DD-PBE0 on HSE06 geometries gives a complex of antisite C on the Si sublattice and antisite C on the Si sublattice in 3C-SiC in F4̄3m, No. 216 (3C polytype, charge +1, spin 1/2, about Cs symmetry, nucleus: C with 3 C at 1.52 to 1.53 Å, part of the defect, 2.69 Å from the atom with the most spin) an isotropic ¹³C hyperfine coupling a of 7.82 MHz, an axial ¹³C hyperfine coupling b (A∥ = a + 2b) of -1.45 MHz and a net spin on the atom (in its Voronoi cell) of -0.001 electrons.
PBEsol on r2SCAN geometries gives Y diffusion via vacancies in NbB₂ in P6/mmm, No. 191 (on Nb's site, paired with a vacancy of Nb) (remark: not checked against measurements; activation energies built on it missed their lab check) a migration barrier (within the (001) plane) of 6.33 eV, a upper bound on the migration barrier (in all three dimensions) of 10.05 eV and a top of the highest hop in which the guest moves (above the lowest guest-vacancy pair) of 5.54 eV.
r2SCAN gives In₂O₃:Se (Ia-3, [Se] = 9.5×10²⁰ cm⁻³, 3.12% of In sites) (periodic array of neutral dopants, site beside 6 O, at the undoped r2SCAN lattice, site symmetry 1, no spin-orbit coupling) (remark: not checked against measurements; another form is close in energy, and other methods may prefer it) a theoretical mean energy of the second-lowest impurity band in the gap (above the valence band edge) of 0.47 eV, a theoretical bottom of the second-lowest impurity band in the gap (above the valence band edge) of 0.31 eV, a theoretical top of the second-lowest impurity band in the gap (above the valence band edge) of 0.50 eV, a filling of the second-lowest impurity band in the gap of 100 %, a share on Se of the second-lowest impurity band in the gap of 15 % and a share on Se's neighbors of the second-lowest impurity band in the gap of 63 %.
RPBE at r2SCAN's lattice gives a complex of F on the N site and a missing Ga atom in GaN (charge +1, Cs symmetry, atom: the defect's F, with 3 Ga as neighbours) (remark: the ground state's spin is unsure) a single-atom (Einstein) wavenumber (stiffest axis, with all other atoms held) of 294 cm-1.
r2SCAN+rVV10//rev-vdW-DF2 gives HCOOH* dissociation to HCOO* + H* on (CH₃)₃CN/Mo(321) with 3.0 (CH₃)₃CN species/nm² (1.67 nm² cell) (remark: the same calculation in rev-vdW-DF2 missed its lab check on clean surfaces' barriers; the layer rearranges into a higher form than its reference, and a lower one may exist; the layer has a lower arrangement that the search missed; counts from the reactant's rearranged layer; the search may have missed a lower arrangement of the layer) a reverse activation barrier from the separately adsorbed products of 2.21 eV.
RPBE//rev-vdW-DF2 predicts that N₂ adsorbate on Ru(0001) predosed with 1.3 hfac per square nanometre (1.59 nm² cell, hfac: hexafluoroacetylacetonate) (remark: the same calculation in rev-vdW-DF2 missed its lab check on clean surfaces) has an adsorption energy (negative if bound) of -0.22 eV.
HSE06+D3(BJ) gives a near-interface V_O–H defect in an a-HfO₂/ML MoS₂ stack (1.1 Å into the amorphous HfO2 from interface 1) (remark: one site in one model; its depth differs with its charge; this method missed its lab check) an isotropic Mo-95 hyperfine coupling of the atom with the most spin (charge state -2) of 58.5 MHz.
rev-vdW-DF2 predicts that SiH₃OC(CH₃)(CHC(CH₃)(O))* → SiH₂OC(CH₃)(CHC(CH₃)(O))* + H* on Ir(100) (remark: it probably has a faster way to split; the saddle is mainly another motion than the bond's breaking) has a Si-H distance in the transition state (breaking bond) of 1.49 Å, a magnitude of the transition state's imaginary frequency (rigid slab) of 31 cm-1, a net Bader charge on the adsorbate in the transition state of -0.37 e and a zero-point correction to the forward barrier of -0.01 eV.
LAK on r2SCAN geometries gives an O atom (bonded to 2 In and 1 Ga; 2.98 Å from the defect) at an O vacancy (charge 0; the missing O was bonded to 1 In, 1 Ga and 1 Zn; nearest metals Zn at 1.5 Å, Ga at 1.7 Å, In at 2.5 Å, In at 3.1 Å and Ga at 3.4 Å) in non-crystalline In–Ga–Zn oxide with [In]:[Ga]:[Zn] = 3:2:1 (remark: such values missed their lab check; a learned potential made the glass) a quadrupole coupling C_Q of ¹⁷O of 4.50 MHz.
r2SCAN+rVV10 predicts that a surface Hf atom (bonded to 7 O, and to O of the adsorbate; 2.3 Å below the adsorbate-free surface's top heavy atom) beside adsorbed atomic O on hydroxylated monoclinic HfO2(-111), with 2.3 terminal OH, 2.3 bridging OH and 2.3 H2O per nm² (coverage 0.76 per nm²) has a shortest bond length Hf-O of 2.05 Å, a longest bond length Hf-O of 2.31 Å and a bond length Hf-O (to the adsorbate) of 2.42 Å.
transition-state theory on HSE06-D3(BJ)//r2SCAN+rVV10 with a ωB97M-V cluster correction predicts that the reaction Si-H* + Cu(acac)2 → Si-Cu(acac)* + Hacac (ligand exchange on a hydrogen-ended surface) on Si(100)-(2×1), with one H on each dimer atom (1.18 nm² cell) (remark: not checked against measurements; crowded by its periodic images) has a log10 of the rate constant of crossing the barrier in s⁻¹ (from the adsorbed state, 100 °C) of -8.0, a log10 of the rate constant of crossing the barrier in s⁻¹ (from the adsorbed state, 200 °C) of -3.6, a log10 of the rate constant of crossing the barrier in s⁻¹ (from the adsorbed state, 300 °C) of -0.7 and a log10 of the rate constant of crossing the barrier in s⁻¹ (from the adsorbed state, 400 °C) of 1.3.
HISS gives Ge_3≡Ge• + OH near the SiO₂/Ge(001) interface (1.0 Å into the Ge from interface 2) (remark: one site in one model; the site was built around H, so may be tight; a lower structure may be missing; its depth differs with its charge; not checked against measurements) a binding energy (positive if bound) relative to a free OH radical (charge 0 before and after) of 3.63 eV, a binding energy (positive if bound) relative to a free OH radical (Fermi level at the VBM of Ge) of 3.63 eV, a binding energy (positive if bound) relative to a free OH radical (Fermi level at mid-gap of Ge) of 3.36 eV and a binding energy (positive if bound) relative to a free OH radical (Fermi level at the CBM of Ge) of 2.90 eV.
PBEsol gives oxygen atoms inserted at random interstitial positions in CoSi in P2₁3, No. 198 (3.1 per 100 lattice sites, begun with parallel moments) a root-mean-square displacement of the atoms from their lattice sites of 0.13 Å, a largest principal strain against the perfect crystal at equal volume (in any cell, uncertain by up to 2 points) of 0.6 %, a mean number of Si neighbors of an interstitial of 2 and a mean number of Co neighbors of an interstitial of 2.
r2SCAN predicts that an O atom (bonded to 1 In and 3 Zn; 3.01 Å from the defect) at an O vacancy (charge +2; the missing O was bonded to 4 Zn; nearest metals Zn at 1.7 Å, Zn at 2.4 Å, Zn at 2.7 Å, Zn at 2.9 Å and In at 3.1 Å) in amorphous In-Zn mixed oxide with a molar In-to-Zn ratio of 1:5 (remark: such values missed their lab check; a learned potential made the glass; includes a lasting rearrangement of the glass; the sign means little, as η is near 1) has a quadrupole coupling C_Q of ¹⁷O of -2.77 MHz and a field-gradient asymmetry η of 0.93.
rev-vdW-DF2 predicts that HCOOH(a) → HCO(a) + OH(a) on the platinum (111) surface has a C-O distance in the transition state (breaking bond) of 2.08 Å, a magnitude of the transition state's imaginary frequency (rigid slab) of 192 cm-1, a net Bader charge on the adsorbate in the transition state of -0.40 e and a zero-point correction to the forward barrier of -0.04 eV.
r2SCAN on r2SCAN+rVV10 geometries gives a Cl atom (bonded to Si, and to Cu of the surface) of intact adsorbed SiMe3Cl on uncovered (100) face of copper (coverage 0.99 per nm²) a Bader charge of Cl (ground state) of -0.77 e, a Bader charge of Cl (with the core hole, counting its charge) of -0.10 e and an adsorbate's gain of Bader electrons with the core hole (which overstates the charge transfer) of 0.30.
HISS predicts that an Ga3≡N• dangling bond near the Si₃N₄/polar Al₀.₂₅Ga₀.₇₅N interfaces (0.9 Å into the Al0.25Ga0.75N from interface 2, the N face, (000-1), of Al0.25Ga0.75N against Si3N4, total charge 0, reaction: N• + H2 → N-H + H) (remark: one path at one site in one model; not checked against measurements) has a reaction energy from separated reactants to separated products of -0.29 eV.
PBEsol predicts that a single copper adatom on Al(111) whose surface layer is a quarter Pb (remark: the same calculation in r2SCAN+rVV10 missed its lab check on metal adatoms; the adatom is metastable, as it's lower once it enters or rearranges the surface; the added element's arrangement is assumed) has an adsorption energy from the free atom (negative if bound) of -3.377 eV.
a collision-limit estimate on CCSD(T)//PBE0-D3(BJ) gives the gas-phase reaction CoCp(cod) → Co(cod) + Cp (cod: 1,5-cyclooctadiene) (remark: not checked against measurements; the program warned about an electronic state) a log10 of an upper bound on the high-pressure rate constant in s⁻¹ (200 °C) of -27.1, a log10 of an upper bound on the high-pressure rate constant in s⁻¹ (300 °C) of -18.8 and a log10 of an upper bound on the high-pressure rate constant in s⁻¹ (400 °C) of -12.9.
r2SCAN-D4/SMD//B3LYP-D4 gives the aqueous cleavage of the Si-H bond of Si(SiH3)3-H (a cluster model of silicon) by HF (6 further explicit waters, etchant at 1 mol/L, associative path) (remark: this method missed its lab check) a Gibbs energy of the reactant complex relative to the separated reactants (25 °C) of 26.7 kJ/mol, a Gibbs energy of the intermediate relative to the separated reactants (adduct, 25 °C) of 83.7 kJ/mol, a Gibbs energy of the second transition state relative to the separated reactants (Si-H breaks and H transfer, 25 °C) of 83.7 kJ/mol and a Gibbs energy of the product complex relative to the separated reactants (25 °C) of -11.3 kJ/mol.
r2SCAN gives a Ga atom (bonded to 5 O; to 4 O without the defect; 3.47 Å from the defect) at an O vacancy holding two H (charge +2; as one H on metal and a hydroxyl; the missing O was bonded to 1 Ga and 3 Zn; nearest metals Ga at 1.8 Å, Zn at 1.9 Å, Zn at 2.5 Å, Ga at 3.2 Å and Zn at 3.2 Å) in amorphous Ga-Zn mixed oxide with a molar Ga-to-Zn ratio of 1:5 (remark: not checked against measurements; a learned potential made the glass; without the cell's charged background, about 0.2 eV higher per unit of positive charge; with the core hole its sign may differ) an initial-state Ga 1s binding-energy shift (relative to its element's mean in the defect-free film) of 0.24 eV and an initial-state Ga 1s binding-energy shift (relative to the same atom without the defect) of 0.15 eV.
RPBE//r2SCAN+rVV10 gives the reaction OH(surface) + HF(g) → F(surface) + H2O(g) on reconstructed hydroxylated tetragonal SrTiO₃(001), SrO-terminated, with OH bridging two Sr and lattice OH, after replacing 1.7 OH per nm² by F (1.21 nm² cell) (remark: not checked against measurements) a mean reaction energy (from zero up to this coverage) of -0.82 eV and a mean reaction energy (from 0.8 per nm² up to this coverage) of -0.81 eV.
PBEsol gives the band of the Mo-O stretch of OH bonded to Mo (mixed with the torsion of OH bonded to Mo; 2 modes per cell) at the reacting site after the step O-MoOCl3* + H2O → O-MoOCl2(OH)* + HCl (earlier: MoOCl4 binds at O-H and loses Cl as HCl) on α-cristobalite SiO₂(101) slab bearing 4.9 single silanols (≡Si-OH) per square nanometer of surface (1.6 nm² cell) (remark: the product may have lower forms) a mean length of the stretching bonds of 1.816 Å.
r2SCAN gives H at an interstitial site in θ-Al₂O₃ (net spin 1 μB at charge 0 and 0 μB at charge -1) (remark: one charge is never the lowest (negative U); such energies were too low in their lab check) a vertical emission energy if radiative (electron capture at charge 0) of 0.39 eV, a vertical photoionization energy (electron release from charge -1) of 5.01 eV, a vertical emission energy if radiative (hole capture at charge -1) of 0.56 eV and a vertical photoionization energy (hole release from charge 0) of 5.18 eV.
B3LYP-D4/C-PCM predicts that the reaction of the H₂PO₄⁻ anion with Si(CH₃)₂(NH₂)–NHSiH₃ (model compound for SiCN) that cleaves the Si–N linkage in water (3 further explicit waters, etchant at 1 mol/L, associative path) (remark: this method missed its lab check; ωB97M-V's Si-N barriers are far below those from measured etch rates) has a Gibbs energy rise at 25 °C (between the two points that set ωB97M-V's barrier) of 41.7 kJ/mol.
r2SCAN predicts that an H atom (neighbours In at 1.78 Å (which has 4 O); nearest O at 2.45 and 2.47 Å) at an O vacancy with one H 2.7 Å away (charge 0; as H on metal; the missing O was bonded to 2 In and 2 Zn; the metals nearest to the vacant site are In at 2.0 Å, Zn at 2.0 Å, In at 2.2 Å, Zn at 2.7 Å and Ga at 3.6 Å) in non-crystalline In–Ga–Zn oxide with [In]:[Ga]:[Zn] = 5:1:6 (remark: a learned potential made the glass; this form is never the stable one in HSE06) has a net s spin on the atom (in its PAW sphere) of 0.018 electrons.
r2SCAN+rVV10 predicts that 0.7 nm⁻² HF adsorbed on β-Si₃N₄(0001) with 6.0 nm⁻² NH₂ and 6.0 nm⁻² NH (1.50 nm² cell) has a number of broken back bonds in the cell of 0.
HSE06 gives interstitial-type O defect near the boundary of non-crystalline HfO₂ on non-crystalline In₃GaZn₂O₈ (4.3 Å into the amorphous In3GaZn2O8 from interface 2, bonded to 2 In + 2 Zn at charge +2, bonded to 3 In + 1 Zn at charge -2) (remark: one site in one model; a metastable level; the glass itself may hold the carrier; includes a wider rearrangement of the stack; not converged with the cell's size; this method missed its lab check) a transition level above valence band of amorphous In3GaZn2O8 (0/-1) of 1.81 eV, a transition level below conduction band of amorphous In3GaZn2O8 (0/-1) of 0.45 eV, a transition level above valence band of amorphous HfO2 (0/-1) of 1.95 eV, a transition level below conduction band of amorphous HfO2 (0/-1) of 3.60 eV, a transition level above valence band of amorphous In3GaZn2O8 (-1/-2) of 0.87 eV and a transition level below conduction band of amorphous In3GaZn2O8 (-1/-2) of 1.39 eV.
HISS gives interstitial O near the interface of HfO₂/SiO₂ on Si(110) (1.6 Å into the amorphous HfO2 from interface 3, the second interface of SiO2 with HfO2, bonded to 2 Hf + 1 O at charge 0, bonded to 3 Hf at charge -2) (remark: one site in one model; one charge is only metastable; the defect moves or rebonds away from this site; the same calculation in HSE06 missed its lab check) a transition level above valence band of Si (0/-2) of -0.38 eV.
TASK on r2SCAN geometries predicts that Zn-site-doped InGaZnO₄ (R3m, Zr/(Zr + Zn) = 4 at.%, N_Zr = 4.9×10²⁰ cm⁻³) (crystal with Ga and Zn in separate layers, periodic array of neutral dopants, at the undoped r2SCAN lattice, no spin-orbit coupling) (remark: the same calculation in HSE06 missed its lab check) has a Fermi level above the valence band edge of 3.685 eV, a rise of the absorption edge of 1.023 eV, an optical effective mass of the electrons of 0.421 m_e and a unscreened plasma energy of 1.79 eV.
r2SCAN predicts that a Si dangling bond (backed by two Si and one Ge, a model of the Pb1 centre) near the interface of SiO₂ on Si₀.₇₅Ge₀.₂₅(001) strained to the silicon lattice (1.0 Å into the Si0.75Ge0.25 from interface 1, total charge 0, reaction: Si-H → H in one of that atom's back bonds) (remark: one path at one site in one model; the same calculation in HSE06 missed its lab check) has a forward barrier of 1.92 eV, a reverse barrier of 0.05 eV and a reaction energy (final less initial state) of 1.86 eV.
HSE06-D3(BJ) on r2SCAN+rVV10 geometries predicts that an R-type MoSi₂N₄ bilayer with AbBcBbA BcCaCcB stacking (at -2% biaxial strain, sites lettered from the bottom, anions in capitals) (remark: not checked against measurements) has an electrostatic potential step (vacuum above minus below) of 99.3 mV.